Calculated properties

With r²SCAN, we obtain for cubic HfIrCu4 [F-43m] an electrons per atom (filled shells, Hf 5d) of 3.3, a band centre from the Fermi level (filled shells, Hf 5d) of -2.72 eV, an electrons per atom (filled shells, Ir 5d) of 8.2, a band centre from the Fermi level (filled shells, Ir 5d) of -2.37 eV, an electrons per atom (filled shells, Cu 3d) of 9.7 and a band centre from the Fermi level (filled shells, Cu 3d) of -3.23 eV.
With r²SCAN+rVV10, we obtain for PF5 [I4/m] an electrons per atom (filled shells, P 3p) of 0.9, a band centre from the valence band top (filled shells, P 3p) of -6.06 eV, an electrons per atom (filled shells, F 2p) of 5.5 and a band centre from the valence band top (filled shells, F 2p) of -2.67 eV.
Calculations on tetragonal FeCoAl2 [P4/mmm] with r²SCAN yield an electrons per atom (filled shells, Fe 3d) of 7.0, a band centre from the Fermi level (filled shells, Fe 3d) of -2.15 eV, an electrons per atom (filled shells, Co 3d) of 8.0, a band centre from the Fermi level (filled shells, Co 3d) of -1.94 eV, an electrons per atom (filled shells, Al 3p) of 2.3 and a band centre from the Fermi level (filled shells, Al 3p) of -4.21 eV.
Calculations on tetragonal Sc5Ga4Al [P4/mmm] with r²SCAN yield an electrons per atom (filled shells, Sc 3d) of 1.9, a band centre from the Fermi level (filled shells, Sc 3d) of -2.01 eV, an electrons per atom (filled shells, Ga 4s) of 1.2, a band centre from the Fermi level (filled shells, Ga 4s) of -6.84 eV, an electrons per atom (filled shells, Ga 4p) of 2.4 and a band centre from the Fermi level (filled shells, Ga 4p) of -2.79 eV.
With r²SCAN+rVV10, we obtain for triclinic C17H14CuN5S [P-1] an electrons per atom (filled shells, H 1s) of 0.6, a band centre from the valence band top (filled shells, H 1s) of -7.40 eV, an electrons per atom (filled shells, S 3p) of 4.4 and a band centre from the valence band top (filled shells, S 3p) of -3.82 eV.
With r²SCAN+rVV10, we obtain for orthorhombic CsTlAg2Cl4 [I222] an electrons per atom (filled shells, Cs 5p) of 6.0, a band centre from the valence band top (filled shells, Cs 5p) of -7.13 eV, an electrons per atom (filled shells, Tl 6s) of 1.9, a band centre from the valence band top (filled shells, Tl 6s) of -3.94 eV, an electrons per atom (filled shells, Tl 6p) of 0.8 and an electrons per atom (filled shells, Ag 4d) of 9.8.
With r²SCAN+rVV10, we obtain for monoclinic KReOBr4 [C2/m] an electrons per atom (filled shells, Br 4p) of 5.3 and a band centre from the Fermi level (filled shells, Br 4p) of -2.87 eV.
With r²SCAN, we obtain for V4AlC2Sb [P-6m2] an electrons per atom (filled shells, V 3d) of 3.9, a band centre from the Fermi level (filled shells, V 3d) of -2.53 eV, an electrons per atom (filled shells, Al 3p) of 2.3, a band centre from the Fermi level (filled shells, Al 3p) of -3.14 eV, an electrons per atom (filled shells, C 2p) of 3.3 and a band centre from the Fermi level (filled shells, C 2p) of -4.50 eV.
With r²SCAN, we obtain for HfVAl2 [P4/mmm] an electrons per atom (filled shells, Hf 5d) of 3.4, a band centre from the Fermi level (filled shells, Hf 5d) of -2.21 eV, an electrons per atom (filled shells, V 3d) of 3.9, a band centre from the Fermi level (filled shells, V 3d) of -1.56 eV, an electrons per atom (filled shells, Al 3p) of 2.3 and a band centre from the Fermi level (filled shells, Al 3p) of -3.28 eV.
Calculations on SrNi6Si4 [P-6m2] with r²SCAN yield an electrons per atom (filled shells, Ni 3d) of 8.9, a band centre from the Fermi level (filled shells, Ni 3d) of -2.40 eV, an electrons per atom (filled shells, Si 3p) of 3.1 and a band centre from the Fermi level (filled shells, Si 3p) of -4.24 eV.
Calculations on SrRuPdGe2 [I-4m2] with r²SCAN yield an electrons per atom (filled shells, Ge 4p) of 3.0 and a band centre from the Fermi level (filled shells, Ge 4p) of -3.36 eV.
With r²SCAN+rVV10, we obtain for Bi8Te3 [R-3m] an electrons per atom (filled shells, Te 5p) of 4.3 and a band centre from the Fermi level (filled shells, Te 5p) of -3.19 eV.